Calculated properties

Task: estimate the GGA-PBEsol result for neutral Va(Na) (site 1 of 2) in Na2ScAgCl6 [R3] (30 atoms/cell).
Answer: total spin magnetic moment of the cell 1 Bohr magnetons and largest atomic spin magnetic moment 0.178 Bohr magnetons

Task: estimate the SG4 result for LaNi2Ga [R-3m].
Answer: average DOS within approximately ±0.4 eV of the Fermi level 0.710 states/eV per atom

Task: estimate the r²SCAN result for neutral Va(Si) (site 1 of 3) in Si9C [I-4] (30 atoms/cell).
Answer: calculated highest occupied to lowest unoccupied eigenvalue gap 0.000 eV

Q: What does optB88-vdW give for neutral Va(Na) (4-fold site) in Na4AuCoO5 [Cmcm] (44 atoms/cell)?
A: The total spin magnetic moment of the cell is 15 Bohr magnetons and the largest atomic spin magnetic moment is 2.740 Bohr magnetons.

Q: What does GGA-PBEsol give for neutral Va(Zr) (8-fold site) in Zr3PbO8 [I-42m] (24-atom supercell, elemental reference states)?
A: The formation enthalpy is 16.50 eV.

Q: What does HSE give for a Pb3CdTe4(11-20) slab [R-3m] (4.5 Å thin film)?
A: The electron affinity χ is 3.60 eV.

Q: What does PET-MAD-S 1.6+D3(BJ) (machine-learned potential) give for neutral Va(S) (next to 4 Zn) in HgZn4S2Te3 [Cm] (30-atom supercell, elemental reference states)?
A: The formation enthalpy is 4.11 eV.

Task: estimate the r2SCAN+rVV10 result for a neutral H interstitial in Ni8Ge [I4/mmm] (27-atom cell, Ge-rich) (remark: doubtful: it includes the strain energy of another functional's geometry).
Answer: formation enthalpy -0.01 eV

Task: estimate the r2SCAN+SOC result for a neutral Zn-on-Cd antisite in Cd2HgZnS4 [Pmm2] (32-atom cell, from the pure elements) (remark: doubtful: it includes the strain energy of another functional's geometry).
Answer: formation enthalpy -0.25 eV

Q: What does BEEF-vdW give for NiC2N2SeS [Cm]?
A: The net magnetic moment μ is 0.29 μB per atom.

Q: What does LDA give for Fe(Ge) in orthorhombic GeSe (1 out of 16)?
A: The total spin magnetic moment of the cell is 4 Bohr magnetons and the largest atomic spin magnetic moment is 3.249 Bohr magnetons.

Q: What does GGA-PBEsol give for Sr substituting for Ti (site 2 of 2) in D024 TiPt3 [P63/mmc] (1 in 12)?
A: The substitution energy E_sub is 2.02 eV.